DFT results

Ni4ZnO5 in Immm, +2% biaxial strain in the (001) plane by PBE => magnetic moment 0.8 μB per atom
Cs2Tl3VO4 in Ibam by PBE+U => magnetic moment 0.0 μB per atom
YMnSi in P4/nmm by RPBE => magnetic moment 0.6 μB per atom
CdMnTe2 in Cm by SCAN => magnetic moment 0.0 μB per atom
Sn2VSe6, two-dimensional crystal by PBE => magnetic moment 0.1 μB per atom
FePt2Ni in P4/mmm, at 4.5 GPa by PBE => magnetic moment 1.2 μB per atom
rhombohedral BiFeO3, +2% uniaxial strain along [0001] by rSCAN (remark: not the ground state) => magnetic moment 1.0 μB per atom; vs observed: BiFeO3 (perovskite): saturation moment per atom 0.01 μB (in a saturating field, 5 K, weak ferromagnetism of canted antiferromagnet, epitaxial film, SQUID magnetometry)
CoNiCuAl3 in Pm by PBEsol => magnetic moment 0.1 μB per atom
K3NiCrO4 in Cmcm by PBE+U => magnetic moment 0.3 μB per atom
Bi2RuFeO6 in R3, -2% biaxial strain in the (0001) plane by PBEsol => magnetic moment 0.4 μB per atom
Fe3CoPt4 in C2/m, +1% uniaxial strain along [001] by PBEsol => magnetic moment 1.5 μB per atom
MnFeCo3Ni3 in P-4m2, +2.4% biaxial strain in the (001) plane by LDA => magnetic moment 1.3 μB per atom
HfCrN2 in P-6m2, on the lattice of HfTiN2 by HSE06 => magnetic moment 0.5 μB per atom
MnFe2CoNi8 in P4/mmm by LDA => magnetic moment 1.2 μB per atom
BaSrRu2O6 in Amm2 by PBEsol => magnetic moment 0.0 μB per atom
Cu2SeSO8 in Amm2, -3% biaxial strain in the (001) plane by PBE => magnetic moment 0.2 μB per atom